First-principles data

[rev-vdW-DF2] the reaction CC(C)O* → CCO* + C* on Mo(110) (remark: this method missed its lab check): activation energy (E_a) relative to the adsorbed reactant state = 0.70 eV
[rev-vdW-DF2] the reaction Ru(cyclo[C(CHCH3)CHCHCHCH])* → Ru* + cyclo[C(CHCH3)CHCHCHCH]* on Ru(10-11) (remark: this method missed its lab check): activation energy (E_a) relative to the adsorbed reactant state = 0.27 eV
[rev-vdW-DF2] the reaction CO* → C* + O* on Rh(211) precovered with 7.5 O per nm², 1.07 nm² cell (remark: this method missed its lab check on clean surfaces' barriers; the layer rearranges into a higher form than its reference, and a lower one may exist; the barrier may be too low, as DFT didn't follow the whole path): activation energy (E_a) relative to the adsorbed reactant state = 2.81 eV, reverse activation barrier from the separately adsorbed products = 1.41 eV, TS energy vs. gas-phase reactant = 1.14 eV, ΔE_TS relative to the clean surface (gas-phase reference for both) = 1.61 eV
[optB88-vdW//rev-vdW-DF2] reaction Ir(cod)(Cp)* → Ir(cyclo[CCH2CH2CHCHCH2CH2CH])(Cp)* + H* on Ir(111), cod: 1,5-cyclooctadiene (remark: the same calculation in rev-vdW-DF2 missed its lab check): activation energy (E_a) relative to the adsorbed reactant state = 0.62 eV, TS energy vs. gas-phase reactant = -0.67 eV